Calculated properties

Calculations on the reaction Me-amd* → CH3NC(CH3)NCH2* + H* on Ru(10-15) (Me-amd: N,N'-dimethylacetamidinate) with harmonic transition-state theory on r2SCAN+rVV10//rev-vdW-DF2 (remark: the same calculation in rev-vdW-DF2 missed its lab check on barriers) yield a lg(k_fwd/s⁻¹) at 200 °C of 7.0, a lg(k_fwd/s⁻¹) at 300 °C of 8.1, a lg(k_fwd/s⁻¹) at 400 °C of 8.8 and a base-10 logarithm of the per-site reverse rate constant in s⁻¹ at 300 °C and unit coverages of 5.3.
Calculations on the reaction CH2NC* + O* → CHNC* + OH* on the Mo(111) surface with harmonic transition-state theory on RPBE//rev-vdW-DF2 yield a log10 of the forward rate coefficient in s⁻¹ per surface site at 200 °C, for unit coverages of the reactants of 4.7, a log10 of the forward rate coefficient in s⁻¹ per surface site at 300 °C, for unit coverages of the reactants of 6.2, a log10 of the forward rate coefficient in s⁻¹ per surface site at 400 °C, for unit coverages of the reactants of 7.2 and a base-10 logarithm of the per-site reverse rate constant in s⁻¹ at 300 °C and unit coverages of 5.7.
Calculations on ring opening of adsorbed cyclo[C(CH2CH3)(O)CHCHCHCH] to CH3CH2C(O)CHCHCHCH* on Rh(111) with harmonic transition-state theory on optB88-vdW//rev-vdW-DF2 (remark: the same calculation in rev-vdW-DF2 missed its lab check on barriers) yield a lg(k_fwd/s⁻¹) at 200 °C of 7.2, a lg(k_fwd/s⁻¹) at 300 °C of 8.3, a lg(k_fwd/s⁻¹) at 400 °C of 9.1 and a log10 of the reverse rate constant in s⁻¹ at 300 °C of 4.0.